## baddeleyite (O2Zr), Cl–Y complex (Cl_O–Y_Zr), charge +1, spin 1/2, on the O site with 3 Zr at a mean 2.09 Å, about C1 symmetry, nucleus: Zr with 6 O at 2.04 to 2.23 Å and 1 Cl at 2.57 Å, 4.92 Å from the atom with the most spin
r2SCAN on HSE06 geometries results
remark: this charge is never the stable one; the isotropic part lacks core polarization; in a test radical the isotropic part was over 25% off the all-electron value
axial hyperfine parameter b of ⁹¹Zr (defined by A∥ = a + 2b): -3.67 MHz

## ordered Hf0.5Zr0.5O2 (space group Pc, no. 7), Sr–H complex (Sr_Hf–H_i), polar orthorhombic phase, Hf and Zr in alternate (001) planes, charge 0, spin 1/2, about C1 symmetry, nucleus: Zr with 7 O at 2.02 to 2.29 Å, 4.02 Å from the atom with the most spin
DFT-HSE06 results
remark: this charge is never the stable one; the isotropic part lacks core polarization
axial hyperfine parameter b of ⁹¹Zr (defined by A∥ = a + 2b): -5.15 MHz